Computed values

crystal; space group; system; functional; remark; result
chalcopyrite CuGaSe2; #122; +1.6% biaxial strain in (110), no Poisson relaxation; SevenNet-0 (machine-learned potential); -; "E_strain 4.573 meV atom⁻¹; mean in-plane stress σ∥ (positive = tensile) 1.954 GPa"
BeMn3Te4; #115; +0.75% axial strain in the [110] direction; SevenNet-l3i5 (machine-learned potential); -; "E_strain 0.149 meV atom⁻¹; uniaxial tensile stress (negative in compression) 0.208 GPa"
tetragonal WO3; #129; +0.75% shear deformation between [001] and [100]; PET-MAD-S 1.6 (machine-learned potential); -; "E_strain 0.146 meV atom⁻¹; τ_shear 0.422 GPa"
L12 FePd3; #221; under uniaxial strain of -2.4% in the [110] direction, other dimensions fixed; PET-OMat-S (machine-learned potential); -; "E_strain 6.855 meV atom⁻¹; uniaxial tensile stress (negative in compression) -6.459 GPa"
Sr2MnWO6; P21/c; +0.8% biaxial strain in the (100) plane; CHGNet 0.3.0 (machine-learned potential); not the ground state; "E_strain 0.800 meV atom⁻¹; mean in-plane stress σ∥ (positive = tensile) 1.194 GPa"
WInO4; P-3m1; -3% biaxial strain in the (10-10) plane; PBEsol; -; "E_strain 6.909 meV atom⁻¹; mean in-plane stress σ∥ (positive = tensile) -1.864 GPa"
Sc2Cu2Al2InSn; Cmmm; +0.75% biaxial strain in the (100) plane; PET-MAD-S 1.6 (machine-learned potential); -; "E_strain 0.883 meV atom⁻¹; mean in-plane stress σ∥ (positive = tensile) 1.034 GPa"
NaPuCO5; #194; +3.6% biaxial strain in (11-20), no Poisson relaxation; PET-OMat-S (machine-learned potential); -; "E_strain 7.980 meV atom⁻¹; mean in-plane stress σ∥ (positive = tensile) 2.331 GPa"
Hg3Zn5S6Se2; P3m1; -1.6% biaxial strain in the (0001) plane; MACE-MPA-0 (machine-learned potential); -; "E_strain 3.501 meV atom⁻¹; mean in-plane stress σ∥ (positive = tensile) -1.526 GPa"
Pt2AuCu2Pd3; #12; +2.4% axial strain in the [010] direction; EAM (force field); -; "E_strain 2.346 meV atom⁻¹; uniaxial tensile stress (negative in compression) 2.270 GPa"
Pb3Cd2Se5; #166; +1% axial strain in the [11-20] direction; PBEsol; -; "E_strain 0.432 meV atom⁻¹; uniaxial tensile stress (negative in compression) 0.582 GPa"
Pt4Cu3; #146; under uniaxial strain of -1.5% in the [1-100] direction, other dimensions fixed; PET-MAD-S 1.6 (machine-learned potential); -; "E_strain 2.859 meV atom⁻¹; uniaxial tensile stress (negative in compression) -4.409 GPa"
In3AlN3As; #6; under biaxial strain of -1.2% in the (100) plane; r2SCAN; -; "E_strain 3.816 meV atom⁻¹; mean in-plane stress σ∥ (positive = tensile) -2.908 GPa"
In3GaAs2Sb2; #25; +0.5% axial strain in the [010] direction; PET-OMat-S (machine-learned potential); -; "E_strain 0.149 meV atom⁻¹; uniaxial tensile stress (negative in compression) 0.301 GPa"
SbGa3Se4Te2; #8; -0.8% axial strain in the [100] direction; PBEsol; -; "E_strain 0.300 meV atom⁻¹; uniaxial tensile stress (negative in compression) -0.378 GPa"
Fe6SnSi; #123; +3.6% axial strain in the [110] direction; MACE-MPA-0 (machine-learned potential); -; "E_strain 4.220 meV atom⁻¹; uniaxial tensile stress (negative in compression) 2.890 GPa"